r2SCAN ΔSCF run on AlN, C_N-Sc_Al associate, charge +3, atom: Sc with 3 N at 2.03 to 2.09 Å and 1 C at 2.38 Å, part of the defect (remark: such values missed their lab check, which had only other elements) finished: final-state component of the Sc 2p CLS (vs. Sc_Al with q = 0) = -0.31 eV